DFT results

compound & symmetry & system & method & remark & result & expt. \\
\hline
Cd$_5$ZnS$_4$Te$_2$ & P3m1 & - & DFT (LDA) & - & mean atomic volume 25.6 A^3/atom & - \\
AgAl & P2$_1$3 & - & DFT (LDA) & - & near-Fermi-level density of states (DOS, window half-width ≈ 0.2 eV) 0.213 states/eV per atom & - \\
CuCoC4N4Se4 & I-4 & - & DFT-HSE06 & - & maximum site-projected spin moment 2.505 μ_B & - \\
Pd$_5$Sn$_2$ & P4/mmm & - & DFT-PBEsol & without LO-TO splitting & ω$_{max}$(Γ) 220 cm-1 & - \\
rock-salt SnTe & Fm-3m & - & HSE12 & - & theoretical min. direct gap 0.306 eV & band gap = 0.3 eV (0 K) \\
CoAl$_5$ & P4/mmm & - & DFT-PBEsol & without LO-TO splitting & ω$_{max}$(Γ) 335 cm-1 & - \\
CoPt$_3$GeSi$_3$ & Pm & - & WC & - & near-Fermi-level density of states (DOS, window half-width ≈ 0.2 eV) 0.294 states/eV per atom & - \\
ZrS & P4/nmm & under biaxial strain of -3% in the (110) plane & vdW-DF3-opt2 & - & near-Fermi-level density of states (DOS, window half-width ≈ 0.2 eV) 0.629 states/eV per atom; mean Fermi velocity ⟨v$_F$⟩ 5.161 10⁵ m/s; strain energy E$_s$ 37.93 meV atom⁻¹; average in-plane stress (σ$_{xx}$ + σ$_{yy}$)/2 (tensile > 0) -12.23 GPa & - \\
Sr$_2$CoZnO$_2$S$_2$ & P3m1 & - & DFT-PBEsol & - & reflectivity at 589 nm 16.07 %; n(589 nm) 2.319; imaginary refractive index (589 nm) 0.190; n(193 nm) 2.205; imaginary refractive index (193 nm) 1.382 & - \\
Ir$_8$Ni$_3$ & C2/m & -0.75% axial strain in the [001] direction & DFT-PBEsol & - & near-Fermi-level density of states (DOS, window half-width ≈ 0.4 eV) 1.178 states/eV per atom; strain energy E$_s$ 0.839 meV atom⁻¹; uniaxial stress σ (positive in tension) -2.607 GPa & - \\
WV$_2$S$_4$Se$_2$ & P$\bar{6}$m2 & - & HSE06+D3(BJ) & - & near-Fermi-level density of states (DOS, window half-width ≈ 0.2 eV) 0.048 states/eV per atom; spin polarisation of the electronic states near the Fermi level 19.25 %; maximum site-projected spin moment 1.191 μ_B & - \\
V$_3$CoNi$_2$Si$_3$ & P3m1 & - & DFT-r2SCAN & - & formation enthalpy -0.08 eV atom⁻¹ & - \\